PtNiSi2 (platinum nickel silicide) [P4mm] | PBEsol | ΔE_f: -0.57 eV/atom
TaMoN2 (tantalum molybdenum nitride) [P-3m1], (10-10) slab, t_film = 10.0 Å | optB88-vdW | mean density of states in a window of roughly ±0.2 eV centred on E_F: 0.414 states/eV per atom
MgCdZn2O4 [Pm], Ag substituting for Cd, 1 in 4 | PBE | unit cell dimension a: 5.442 angstrom | lattice parameter b: 3.332 angstrom | lattice constant c: 5.891 angstrom | mean distance between the dopant and its 4 nearest neighbours: 2.234 angstrom | atomic volume change ΔΩ/Ω_0: -0.411 %
B2NP [R3m] | LDA | computed energy separation between the highest filled and lowest empty states: 0.095 eV